Calculated properties

Task: estimate the RPBE//rev-vdW-DF2 result for the reaction Rh(EtCp)(cod)* → Rh(EtCp)* + cod* on Rh(211) (cod: 1,5-cyclooctadiene) (remark: this method puts whole depositions too far uphill; an adsorbate's ring lies on the surface, and has nearly left its metal).
Answer: reaction energy relative to isolated adsorbed species, without coadsorbate interactions -2.25 eV

Task: estimate the RPBE//rev-vdW-DF2 result for elimination of one CH$_{3}$CH(CH$_{2}$)CH$_{3}$ ligand from surface-bound Al(CH$_{3}$CH(CH$_{2}$)CH$_{3}$)2(cyclopentadienyl), leaving Al(CH$_{3}$CH(CH$_{2}$)CH$_{3}$)(cyclopentadienyl)* and CH$_{3}$CH(CH$_{2}$)CH$_{3}$* on the Al-terminated (100) face of NiAl (remark: this method puts whole depositions too far uphill; a bond is so stretched that an adsorbate may be little more than its pieces; an adsorbate's ring lies on the surface, and has nearly left its metal).
Answer: reaction energy relative to isolated adsorbed species, without coadsorbate interactions -0.66 eV

Task: estimate the RPBE//rev-vdW-DF2 result for splitting of Hf(NH$_{2}$)I$_{3}$* into HfI$_{3}$* + NH$_{2}$* on the mixed hafnium/nitrogen-terminated HfN(100) surface (remark: this method puts whole depositions too far uphill).
Answer: reaction energy relative to isolated adsorbed species, without coadsorbate interactions 1.19 eV

Q: What does optB88-vdW//rev-vdW-DF2 give for SiF$_{2}$CH$_{3}$(ads) → SiFCH$_{3}$(ads) + F(ads) on the Pt(111) surface (remark: not checked against measurements)?
A: The reaction energy relative to isolated adsorbed species, without coadsorbate interactions is 1.58 eV.

Task: estimate the RPBE//r2SCAN+rVV10 result for the etch step F(g) → F (on the site's own Si), with the surface's Ge-Si (the named bond) parted (the first reaction of F• near the Si-Ge back bond of (*Ge)2(*SiF)SiF; Ge in place of two of the site's Si neighbours) on Si(100)-(2×1), with one F on each dimer atom (1.18 nm² cell) (remark: not checked against measurements; its electronic state is in doubt).
Answer: ΔE from the separated reactants to the product -3.54 eV

Q: What does rev-vdW-DF2 give for the reaction Ti(CH3NCH2)(N(CH3)2)3* → Ti(N(CH3)2)3* + CH3NCH2* on Si/Ti-terminated Ti5Si3(0001) (remark: this method puts whole depositions too far uphill; the program warned about an electronic state)?
A: The reaction energy relative to isolated adsorbed species, without coadsorbate interactions is -1.45 eV.

Task: estimate the HSE06-D3(BJ)//r2SCAN+rVV10 result for the ligand transfer F* + AlCl(CH3)2 → Cl* + AlF(CH3)2, which hands Cl to the added Zn atom (originally bonded to 5 F) on ZnF$_{2}$(110) with one added ZnF$_{2}$ unit (cell area 1.65 nm²) (remark: not checked against measurements; the product has a lower form).
Answer: E$_{rxn}$, isolated reactants to isolated products -0.40 eV and product desorption energy 2.07 eV

Task: estimate the RPBE//rev-vdW-DF2 result for the surface reaction WF$_{6}$* + Al* ⟶ WF$_{5}$* + AlF* on the W(110) slab (remark: this method puts whole depositions too far uphill; an adsorbed state has a lower form, perhaps behind a barrier).
Answer: reaction energy relative to isolated adsorbed species, without coadsorbate interactions -2.55 eV